Computed values

compound & space group & case & functional & result \\
\hline
La2ScAlO6 & R-3 & -2% biaxial strain in the (0001) plane & PET-OMat-S (machine-learned potential) & cell volume per atom 12 Å³ per atom \\
Ge$_{9}$Si & R3m & +1.5% (10$\bar{1}$0) biaxial strain & Tersoff (force field) & E$_{strain}$ 5.425 meV atom⁻¹; direction-averaged in-plane stress σ$_{ip}$ (positive for tension) 2.529 GPa \\
indium gallium aluminum sulfide In$_{2}$GaAlS$_{6}$ & R3 & - & MACE-MPA-0 (machine-learned potential) & elastic tensor component C$_{44}$ 11.47 GPa \\
Mo3WS8 & Imm2 & +1.5% uniaxial strain along [100] & PBE+D3(BJ) & directional harmonic mean hole mass ⟨1/m$_{h}$*⟩⁻¹ 0.672 mₑ; E$_{strain}$ 2.483 meV atom⁻¹; uniaxial tensile stress (negative in compression) 3.149 GPa \\